{"formula": "Al1 H6 K2 Li1", "sg": "Fm-3m, No. 225", "case": "point defect Na_K, substituted fraction x = 1/8", "xc": "r2SCAN", "unit-cell parameter a [Å]": 7.714, "mean distance between the dopant and its 12 nearest neighbours [Å]": 2.681, "per-atom volume change ΔV/V0 [%]": -1.890}
{"formula": "Cs1 K2 Li3 O12 Se3", "sg": "Imm2, No. 44", "xc": "r2SCAN+D3(BJ)-ATM", "average ε∞": 2.224, "static refractive index n(0) averaged over directions": 1.491}
{"formula": "Ag7 Al5 Y1", "sg": "C2, No. 5", "case": "point defect Al_Ag^× (next to 5 Ag, 5 Al and 2 Y), 26-atom cell, μi = μi(pure element)", "xc": "optB88-vdW", "remark": "doubtful: it includes the strain energy of another functional's geometry", "E_form [eV]": 0.23}
{"formula": "SrCuCo2F8", "sg": "Cmmm", "case": "(010) surface, 3.6 Å film", "xc": "PBEsol+DMFT", "long-time d-shell moment in the paramagnet (maximum over sites) [Bohr magnetons]": 2.933, "max. d-shell μ_inst [Bohr magnetons]": 2.944}